First-principles data

Interstitial O next to interstitial O in hexagonal La2O3 (P-3m1) (charge -2, at a 6-fold site of O, C1 symmetry, local vibrational mode: the highest of 6, mainly a stretch of O-O) was studied in DFT-r2SCAN (remark: its lab check passed, but had no case like this), where its harm. freq. equals 925 cm⁻¹, its harmonic vibrational frequency (70-site supercell, single k-point) equals 925 cm⁻¹, its harmonic vibrational wavenumber after ¹⁶O → ¹⁸O substitution of both defect O atoms equals 900 cm⁻¹ and its localized-mode frequency in the harmonic approximation with an O at 1.46 Å from the defect's O labeled as ¹⁸O rather than ¹⁶O equals 899 cm⁻¹.